Simulation summary

Formula & Space group & System & Method & Remark & Result \\
\hline
rutile TiO2 & P42/mnm & Al on Ti's site, charge 0, spin 1/2, about C1 symmetry, nucleus: O with 2 Ti at 1.92 to 1.94 Å and 1 Al at 1.94 Å, 2.7 Å from the atom with the most spin & DD-PBE0 on HSE06 geometries & the sign means little, as η is near 1 & oxygen-17 quadrupole coupling constant (QCC) 1.66 MHz \\
ZnO & - & cobalt dopant on a zinc site, charge +1, spin 2, about Cs symmetry, nucleus: O with 1 Co at 1.89 Å and 3 Zn at 2.02 to 2.03 Å, 1.89 Å from the atom with the most spin, mean of 3 alike & DD-PBE0 on HSE06 geometries & the sign means little, as η is near 1 & oxygen-17 quadrupole coupling constant (QCC) 1.21 MHz \\
α-quartz SiO2 & P3221 & Ge on Si's site next to interstitial O, charge +2, spin 1, about C1 symmetry, nucleus: O with 2 Si at 1.61 to 1.62 Å, 2.81 Å from the atom with the most spin & r²SCAN on HSE06 geometries & - & oxygen-17 quadrupole coupling constant (QCC) -5.10 MHz; integrated spin magnetization in the atom's Voronoi volume 0.016 electrons \\
α-Al2O3 & R-3c & interstitial oxygen, charge +2, spin 1, about C1 symmetry, nucleus: O with 4 Al at 1.87 to 2.02 Å, 2.19 Å from the atom with the most spin & r²SCAN on HSE06 geometries & a lower, rearranged state exists; the ground state is unsure & oxygen-17 quadrupole coupling constant (QCC) -1.21 MHz; integrated spin magnetization in the atom's Voronoi volume 0.196 electrons \\